First-principles data

According to r2SCAN+D3(BJ), Cl substituting for S (next to 3 Sn) in SnMoS4 (space group P-6m2) (6.25% Cl) has a calculated HOMO-LUMO gap of 0.000 eV.
According to B3LYP+D3(BJ)-ATM, a substitutional N impurity at the O site (site 3 of 3) in tantalum pentoxide (Ta2O5) (space group Cmmm) (10% N doping, +0.8% biaxial strain in the (001) plane) has a calculated HOMO-LUMO gap of 2.822 eV, a total magnetization of the cell of 1 μ_B and a highest spin magnetic moment among all atomic sites of 0.579 μ_B.